Simulation summary

formula & symmetry & case & method & volume [Å³ per atom] \\
\hline
BaPdSe & #63 & - & SevenNet-0 (machine-learned potential) & 27 \\
HfVW$_2$ & #65 & - & HSEsol & 16 \\
CdZn$_2$S$_3$ & #156 & at p = 1.5 GPa & r2SCAN+rVV10 & 21 \\
TiCd$_2$ & #129 & - & DFT (r2SCAN) & 20 \\